Calculated properties

When ScTaMo4 (C2/m) is calculated with PET-OMat-S (machine-learned potential), the polycrystalline shear modulus in the Voigt-Reuss-Hill approximation is 71.03 GPa, the polycrystalline Young's modulus (Hill) is 188.7 GPa, the Hill-averaged Poisson ratio is 0.328, the v_L (polycrystal) is 5.264 km/s, the speed of sound (shear waves, polycrystal) is 2.663 km/s and the Θ_D (elastic) is 346.7 K.

When Sn2GeN (P6_3/mmc) is calculated with LDA, the electronic density of states near the Fermi level (within about 0.2 eV) is 0.379 states/eV per atom.

When cubic BaZrO3 (Pm-3m) (-3% biaxial strain in the (110) plane) is calculated with rigid-ion Morse (force field), the E(ε) − E(0) is 31.08 meV per atom and the half-trace of the in-plane stress tensor (compression negative) is -11.85 GPa.

We ran r2SCAN on Ba2Cu2AsSbF2 (P4mm) and found that its volume per atom is 21.7 Å³/atom.

We ran r2SCAN on Mg2Au3Ag4 (C2/m) and found that its volume per atom is 17.3 Å³/atom.

We ran PBEsol on Mg3Zn3S2Se4 (Cm) and found that its volume per atom is 23.1 Å³/atom.

When Pd4Cu3Ga (Fmmm) is calculated with PBEsol, the a-axis lattice constant is 5.964 Å, the cell length b is 5.970 Å, the lattice parameter c is 11.86 Å, the crystal density is 10.79 g/cm3 and the ⟨d_NN⟩ is 2.570 Å.

When Pb2CdS2Se (C2) is calculated with LDA (remark: doubtful: the gap is so narrow that the bands may be inverted), the electron band mass is 0.17 mₑ.

We ran TM on BaLa2Ir (R-3m) (+0.5% (0001) biaxial strain) and found that its volume per atom is 39.6 Å³/atom.

We ran PBEsol on InBiS2 (P2/c) and found that its formation enthalpy is -0.41 eV per atom.

When CaHfS3 (R-3) is calculated with LDA, the computed band gap E_g is 2.17 eV.

We ran HSE06 on HfSeH2 (R3m) and found that its formation enthalpy is -0.86 eV per atom.